formula, space group, functional, remark, result
Zn2Ge, Fm-3m, DFT-LDA, -, lowest optical phonon frequency at Γ (imaginary shown as negative) 130.7 cm⁻¹
AcScSeO6, P312, r2SCAN+D3(BJ), -, "lowest optical phonon frequency at Γ (imaginary shown as negative) 75.74 cm⁻¹; orientationally averaged electronic relative permittivity ε_r,∞ 3.785; polarization-averaged long-wavelength refractive index 1.946; optical anisotropy Δn (n_e − n_o) -0.101"
MgGeN2, P3m1, DFT-LDA, -, lowest optical phonon frequency at Γ (imaginary shown as negative) 157.6 cm⁻¹
Pb3ZnSeTe3, Amm2, GFN1-xTB (tight binding), doubtful: it relaxed to a cell whose proportions differ from the given one's by over 8%, lowest optical phonon frequency at Γ (imaginary shown as negative) 39.37 cm⁻¹